Calculated properties

Ba₂F₂BrI (P4mm, No. 99), neutral bromine vacancy, calculated in a cell of 24 atoms | PBEsol | total magnetic moment per cell 1 Bohr magnetons | max. atomic spin moment ms 0.021 Bohr magnetons
Ca₄NiO₆ (calcium nickel oxide) (R-3c, No. 167), selenium substituting for oxygen, substitution level 1/24 | r2SCAN | total magnetic moment per cell 2 Bohr magnetons
Gd3CuSnS7 (P63), neutral S vacancy (site 1 of 3), 24-atom cell | r2SCAN | total magnetic moment per cell 42 Bohr magnetons | max. atomic spin moment ms 6.768 Bohr magnetons
Cd₇S₂Te₅ (R3m, No. 160), neutral cadmium vacancy (site 1 of 7), calculated in a cell of 42 atoms | r2SCAN (remark: doubtful) | total magnetic moment per cell 0.263 Bohr magnetons | max. atomic spin moment ms 0.086 Bohr magnetons
Ba₂TiO₄ (barium titanium oxide) (P2₁/c, No. 14), antimony substituting for titanium, substitution level 1/4 | r2SCAN | total magnetic moment per cell 1 Bohr magnetons | max. atomic spin moment ms 0.185 Bohr magnetons
InGa₅AlAs₇ (indium gallium aluminum arsenide) (R3m, No. 160), neutral arsenic vacancy (site 4 of 7), calculated in a cell of 42 atoms | AM05 (remark: doubtful) | total magnetic moment per cell 0.111 Bohr magnetons | max. atomic spin moment ms 0.016 Bohr magnetons
SrGeF₆ (R-3, No. 148), neutral germanium vacancy, calculated in a cell of 32 atoms | PBEsol | total magnetic moment per cell 2 Bohr magnetons | max. atomic spin moment ms 0.820 Bohr magnetons
PtGeS2Se (C2/m), P substituting for S (2-fold site), 5% P | r2SCAN | total magnetic moment per cell 1 Bohr magnetons | max. atomic spin moment ms 0.450 Bohr magnetons
Ac₂O₃ (actinium oxide) (P-3m1, No. 164), nitrogen substituting for oxygen (6-fold site), substitution level 1/27 | PBEsol | total magnetic moment per cell 1 Bohr magnetons
Ag2FeSnS4 (Fmm2), Al substituting for Sn, 1 in 4 | PBEsol (remark: doubtful) | total magnetic moment per cell 0.088 Bohr magnetons | max. atomic spin moment ms 3.156 Bohr magnetons
Mn₂CoAl intermetallic (F-43m, No. 216), tin substituting for cobalt, substitution level 1/8 | PBEsol (remark: doubtful) | total magnetic moment per cell 17 Bohr magnetons | max. atomic spin moment ms 2.518 Bohr magnetons
rhombohedral LaAlO3 (R-3c), Ta substituting for Al, 1 in 8 | PBEsol+SOC | total magnetic moment per cell 1.944 Bohr magnetons | maximum absolute local orbital moment 0.356 Bohr magnetons
wolframite InNbO₄, palladium substituting for indium, substitution level 1/4 | AK13 | total magnetic moment per cell 1.001 Bohr magnetons | max. atomic spin moment ms 0.597 Bohr magnetons
Cu2O (Pn-3m), Bi substituting for Cu, 1 in 16 | PBEsol (remark: doubtful: the moment doesn't fit the electron count, so bands are partly filled on this k-mesh) | total magnetic moment per cell 1.629 Bohr magnetons | max. atomic spin moment ms 0.169 Bohr magnetons
LiCa₂AgCl₆ (lithium calcium silver chloride) (R3, No. 146), neutral calcium vacancy (site 2 of 2), calculated in a cell of 30 atoms | PBEsol+SOC (remark: doubtful: the moment doesn't fit the electron count, so bands are partly filled on this k-mesh) | total magnetic moment per cell 1.893 Bohr magnetons | max. atomic spin moment ms 0.318 Bohr magnetons | maximum absolute local orbital moment 0.075 Bohr magnetons
SnS₂ (tin sulfide) (R-3m, No. 166), rhodium substituting for tin (site 2 of 2), substitution level 1/12 | r2SCAN+D3(BJ) | total magnetic moment per cell 1 Bohr magnetons | max. atomic spin moment ms 0.175 Bohr magnetons
Ca₂HgBr₆ (calcium mercury bromide) (C2/m, No. 12), neutral calcium vacancy, calculated in a cell of 27 atoms | PBEsol+SOC | total magnetic moment per cell 1.964 Bohr magnetons | max. atomic spin moment ms 0.308 Bohr magnetons | maximum absolute local orbital moment 0.026 Bohr magnetons
CaCl₂ (calcium chloride) (Pbcn, No. 60), bismuth substituting for calcium, substitution level 1/8 | LDA | total magnetic moment per cell 1 Bohr magnetons | max. atomic spin moment ms 0.318 Bohr magnetons
AlSeAt (C2/m), neutral Al-on-Se antisite, 36-atom cell | HSE06+D3(BJ) | total magnetic moment per cell 1 Bohr magnetons | max. atomic spin moment ms 0.103 Bohr magnetons
FrAuCl₃ (francium gold chloride) (I4/mmm, No. 139), nickel substituting for gold (4-fold site), substitution level 1/8 | PBEsol | total magnetic moment per cell 0.951 Bohr magnetons | max. atomic spin moment ms 0.615 Bohr magnetons
Cd2SnO4 (Pbam), Ca substituting for Sn, 1 in 4 | AK13 | total magnetic moment per cell 2 Bohr magnetons | max. atomic spin moment ms 0.229 Bohr magnetons
Rb₂CuVS₄ (rubidium copper vanadium sulfide) (Fddd, No. 70), titanium substituting for vanadium, substitution level 1/4 | PBEsol (remark: doubtful) | total magnetic moment per cell 0.396 Bohr magnetons | max. atomic spin moment ms 0.054 Bohr magnetons
pyrochlore La₂Sn₂O₇, copper substituting for tin, substitution level 1/8 | PBEsol | total magnetic moment per cell 1 Bohr magnetons | max. atomic spin moment ms 0.394 Bohr magnetons
W₃MoS₂Se₆ (P-6m2, No. 187), arsenic substituting for sulfur, substitution level 1/6 | r2SCAN+D3(BJ) (remark: doubtful) | total magnetic moment per cell 0.200 Bohr magnetons | max. atomic spin moment ms 0.039 Bohr magnetons